Within B2GP-PLYP-D3(BJ)//ωB97X-D3(BJ), the electron-induced loss of a singly charged chlorine cation from gas-phase AsH2Cl leaving neutral AsH2 and 2 free electrons (remark: not checked against measurements) is found to have a minimum energy thermochemically required for the reaction at 0 K of 15.95 eV.

the gas-phase dissociative electron attachment e⁻ + Mg(OMe)2 → Mg(OMe) + OCH3⁻ was studied in ωB97M-V//ωB97X-D3(BJ) (remark: not checked against measurements), where its minimum energy thermochemically required for the reaction at 0 K equals 2.60 eV.

the gas-phase ion-pair formation e⁻ + AlMe2(OAc) → AlMe2⁺ + OAc⁻ + e⁻ was studied in r²SCAN-D4//ωB97X-D3(BJ) (remark: not checked against measurements), where its minimum energy thermochemically required for the reaction at 0 K equals 9.00 eV.

Within ωB97M-V//ωB97X-D3(BJ), the reaction HfCl2Br(g) + e⁻ → HfClBr⁻(g) + Cl(g) (remark: not checked against measurements) is found to have a minimum energy thermochemically required for the reaction at 0 K of 3.74 eV.

Within B2GP-PLYP-D3(BJ)//ωB97X-D3(BJ), the reaction CCl2I(g) + e⁻ → CClI⁻(g) + Cl(g) (remark: not checked against measurements) is found to have a minimum energy thermochemically required for the reaction at 0 K of 1.06 eV.

Within B2GP-PLYP-D3(BJ)//ωB97X-D3(BJ), the reaction SnF4(CO)(g) + e⁻ → SnF3(CO)⁺(g) + F(g) + 2e⁻ (remark: not checked against measurements) is found to have a minimum energy thermochemically required for the reaction at 0 K of 13.42 eV.

Within CCSD(T)//ωB97X-D3(BJ), ion-pair production in the gas phase (e + VI2 → VI⁺ + I⁻ + e) (remark: not checked against measurements) is found to have a minimum energy thermochemically required for the reaction at 0 K of 7.63 eV.

Within ωB97M-V//ωB97X-D3(BJ), the reaction WOBr4(g) + e⁻ → WOBr3⁻(g) + Br(g) (remark: not checked against measurements; unsure, as CCSD(T) disagrees) is found to have a minimum energy thermochemically required for the reaction at 0 K of -0.84 eV.

Within CCSD(T)//ωB97X-D3(BJ), the gas-phase dissociative electron attachment e⁻ + Ga(NHMe) → Ga + NHMe⁻ (remark: not checked against measurements) is found to have a minimum energy thermochemically required for the reaction at 0 K of 2.95 eV.

Within ωB97M-V//ωB97X-D3(BJ), the gas-phase dissociative ionization e⁻ + C2F3I → CFI⁺ + CF2 + 2 e⁻ (parent molecule: trifluoroiodoethylene) is found to have a minimum energy thermochemically required for the reaction at 0 K of 13.02 eV.

Within CCSD(T)//ωB97X-D3(BJ), the gas-phase dissociative ionization e⁻ + C2F5 → CF3CF⁺ + F + 2 e⁻ (parent molecule: pentafluoroethyl radical) (remark: not checked against measurements) is found to have a minimum energy thermochemically required for the reaction at 0 K of 15.17 eV.

the gas-phase dissociative electron attachment e⁻ + GeMe3F → GeMe3⁻ + F was studied in B2GP-PLYP-D3(BJ)//ωB97X-D3(BJ) (remark: not checked against measurements), where its minimum energy thermochemically required for the reaction at 0 K equals 4.60 eV.

Within PBE0-D3(BJ)//ωB97X-D3(BJ), the gas-phase ion-pair formation e⁻ + AlH3(NMe3) → AlH3⁻ + NMe3⁺ + e⁻ (remark: not checked against measurements) is found to have a minimum energy thermochemically required for the reaction at 0 K of 8.44 eV.

the electron-induced loss of a singly charged fluorine cation from gas-phase CF3OCHF2 leaving neutral CF3OCHF and 2 free electrons (parent molecule: difluoromethyl trifluoromethyl ether) was studied in B2GP-PLYP-D3(BJ)//ωB97X-D3(BJ) (remark: this method's mean absolute error is over its lab check's limit), where its minimum energy thermochemically required for the reaction at 0 K equals 22.53 eV.

ion-pair production in the gas phase (e + SiH2FI → SiHFI⁺ + H⁻ + e) was studied in B2GP-PLYP-D3(BJ)//ωB97X-D3(BJ) (remark: not checked against measurements), where its minimum energy thermochemically required for the reaction at 0 K equals 10.96 eV.

the gas-phase dissociative ionization e⁻ + SnH(OMe)3 → SnH(OMe)2⁺ + OCH3 + 2 e⁻ was studied in ωB97M-V//ωB97X-D3(BJ) (remark: not checked against measurements), where its minimum energy thermochemically required for the reaction at 0 K equals 10.57 eV.

the gas-phase dissociative electron attachment e⁻ + InMe(NH3) → In(NH3)⁻ (as loosely held pieces) + CH3 was studied in B2GP-PLYP-D3(BJ)//ωB97X-D3(BJ) (remark: not checked against measurements), where its minimum energy thermochemically required for the reaction at 0 K equals 2.12 eV.

the gas-phase dissociative ionization e⁻ + MoO2(Me-amd)2 → MoO2(Me-amd) + Me-amd⁺ (rearranged) + 2 e⁻ (Me-amd: N,N'-dimethylacetamidinato) was studied in r²SCAN-D4//ωB97X-D3(BJ) (remark: not checked against measurements), where its minimum energy thermochemically required for the reaction at 0 K equals 11.09 eV.

the gas-phase DEA channel Ta(SH)3 + e⁻ → Ta(SH)2 + SH⁻ was studied in PBE0-D3(BJ)//ωB97X-D3(BJ) (remark: not checked against measurements; a ground state's spin is unsure; the neutral has a lower form), where its minimum energy thermochemically required for the reaction at 0 K equals 1.69 eV.

the reaction CoH2Cl(g) + e⁻ → CoHCl⁻(g) + H(g) was studied in CCSD(T)//ωB97X-D3(BJ) (remark: not checked against measurements; some of this molecule's thresholds have a large triples correction; a ground state's spin is unsure; a species has a lower, rearranged form), where its minimum energy thermochemically required for the reaction at 0 K equals -0.98 eV.

Within PBE0-D3(BJ)//ωB97X-D3(BJ), the gas-phase DEA pathway of SnCl(OH)3 with SnCl(OH)2⁻ as the ionic fragment and OH as the neutral fragment (remark: not checked against measurements) is found to have a minimum energy thermochemically required for the reaction at 0 K of 0.21 eV.

Within B2GP-PLYP-D3(BJ)//ωB97X-D3(BJ), the gas-phase dissociative ionization e⁻ + SiH2Ph → SiHPh + H⁺ + 2 e⁻ (remark: not checked against measurements) is found to have a minimum energy thermochemically required for the reaction at 0 K of 16.32 eV.

the electron-induced loss of a singly charged chlorine cation from gas-phase ZrClBr3 leaving neutral ZrBr3 and 2 free electrons was studied in ωB97M-V//ωB97X-D3(BJ) (remark: not checked against measurements), where its minimum energy thermochemically required for the reaction at 0 K equals 17.81 eV.

the gas-phase dissociative electron attachment e⁻ + GeMe3(NMe2) → GeMe2(NMe2)⁻ + CH3 was studied in r²SCAN-D4//ωB97X-D3(BJ) (remark: not checked against measurements), where its minimum energy thermochemically required for the reaction at 0 K equals 1.78 eV.

the reaction SiClBr2(g) + e⁻ → SiBr2⁺(g) + Cl(g) + 2e⁻ was studied in r²SCAN-D4//ωB97X-D3(BJ) (remark: not checked against measurements), where its minimum energy thermochemically required for the reaction at 0 K equals 12.13 eV.

Within PBE0-D3(BJ)//ωB97X-D3(BJ), the gas-phase ion-pair formation e⁻ + ZnCl(dmae) → ZnCl⁻ + dmae⁺ (rearranged) + e⁻ (dmae: 2-dimethylaminoethoxo) (remark: not checked against measurements) is found to have a minimum energy thermochemically required for the reaction at 0 K of 6.96 eV.

the gas-phase dissociative electron attachment e⁻ + SiH3(iPr) → SiH3 + iPr⁻ was studied in r²SCAN-D4//ωB97X-D3(BJ) (remark: not checked against measurements), where its minimum energy thermochemically required for the reaction at 0 K equals 3.47 eV.

the gas-phase ion-pair formation e⁻ + MoMe → Mo⁺ + CH3⁻ + e⁻ was studied in PBE0-D3(BJ)//ωB97X-D3(BJ) (remark: not checked against measurements), where its minimum energy thermochemically required for the reaction at 0 K equals 9.31 eV.

Within ωB97M-V//ωB97X-D3(BJ), ion-pair production in the gas phase (e + LuI3 → LuI2⁺ + I⁻ + e) (remark: not checked against measurements) is found to have a minimum energy thermochemically required for the reaction at 0 K of 7.60 eV.

the gas-phase electron-impact dissociative ionization Si(OH) + e⁻ → OH⁺ + Si + 2e⁻ was studied in CCSD(T)//ωB97X-D3(BJ) (remark: not checked against measurements), where its minimum energy thermochemically required for the reaction at 0 K equals 17.95 eV.

Within ωB97M-V//ωB97X-D3(BJ), the gas-phase dissociative electron attachment e⁻ + WOF4(OMe2) → WOF3(OMe2)⁻ (as loosely held pieces) + F (remark: not checked against measurements; a ground state's spin is unsure) is found to have a minimum energy thermochemically required for the reaction at 0 K of 3.63 eV.

the gas-phase dissociative electron attachment e⁻ + MoCp2F → MoCp2 + F⁻ was studied in B2GP-PLYP-D3(BJ)//ωB97X-D3(BJ) (remark: not checked against measurements), where its minimum energy thermochemically required for the reaction at 0 K equals 1.16 eV.